Simulation summary

compound & functional & remark & atomic adsorption energy with respect to the isolated atom (negative means binding) [eV] \\
\hline
a single Cu adatom on Ta(110) with Ga in a quarter of its top layer & RPBE & the same calculation in r2SCAN+rVV10 missed its lab check on metal adatoms; the added element's arrangement is assumed & -3.061 \\
Pd adatom on Pd(111) & RPBE & the same calculation in r2SCAN+rVV10 missed its lab check on metal adatoms; the slab's magnetism may be an artefact & -2.254 \\
one adsorbed W atom on an Ru(0001) substrate & r2SCAN+rVV10 & this method missed its lab check on metal adatoms & -6.839 \\
single silver adatom on a bare GaN(10$\bar{1}$0) surface & HSE06+D3(BJ)//r2SCAN+rVV10 & the same calculation in r2SCAN+rVV10 missed its lab check on metal adatoms & -1.518 \\
a single Co adatom on Ni(111) under 1.5% of biaxial compression & r2SCAN+rVV10 & this method missed its lab check on metal adatoms & -3.644 \\
homoepitaxial Al adatom on Al(111) under 3% biaxial compressive strain & RPBE & the same calculation in r2SCAN+rVV10 missed its lab check on metal adatoms & -2.240 \\
a single Cu adatom on W(110) with Cu in a quarter of its top layer & RPBE & the same calculation in r2SCAN+rVV10 missed its lab check on metal adatoms; the added element's arrangement is assumed & -3.120 \\
isolated Ru adatom on O-terminated TiN(111) (a full O monolayer in place of the next N layer) & r2SCAN+rVV10 & this method missed its lab check on metal adatoms; an idealized termination & -2.890 \\
single adsorbed tungsten atom on (111)-oriented copper strained 3% in biaxial tension & r2SCAN+rVV10 & this method missed its lab check on metal adatoms & -3.146 \\
single rhodium adatom on a bare TaC(100) surface & rev-vdW-DF2 & the same calculation in r2SCAN+rVV10 missed its lab check on metal adatoms & -5.183 \\
a single Ir adatom on Ir(110) & r2SCAN+rVV10 & this method missed its lab check on metal adatoms; the program warned about an electronic state; the slab's magnetism may be an artefact & -6.842 \\
single Ru adatom on the Mo(110) surface alloy with 25 at.% Zr in the outermost layer & r2SCAN+rVV10 & this method missed its lab check on metal adatoms; the added element's arrangement is assumed & -6.309 \\
isolated Rh adatom on Rh(111) with in-surface Mo at a concentration of 1/4 ML & RPBE & the same calculation in r2SCAN+rVV10 missed its lab check on metal adatoms; the program warned about an electronic state; the added element's arrangement is assumed & -4.524 \\
one Cu atom adsorbed on Si(111) with each topmost Si atom capped by a single Cl & rev-vdW-DF2 & the same calculation in r2SCAN+rVV10 missed its lab check on metal adatoms & -1.701 \\
single Au adatom on bare α-quartz SiO2(0001), closed by siloxane bridges & rev-vdW-DF2 & the same calculation in r2SCAN+rVV10 missed its lab check on metal adatoms & -0.169 \\
a single Co adatom on Co(0001) with a quarter monolayer of S & RPBE & the same calculation in r2SCAN+rVV10 missed its lab check on metal adatoms; the added element's arrangement is assumed & -3.756 \\